Hf2Cr3Fe (R-3m, No. 166) by DFT-r2SCAN → electronic DOS in a window of about ±0.2 eV centered on the Fermi energy 0.858 states/eV per atom, degree of spin polarisation around E_F 43.78 %, max. atomic spin moment m_s 2.007 Bohr magnetons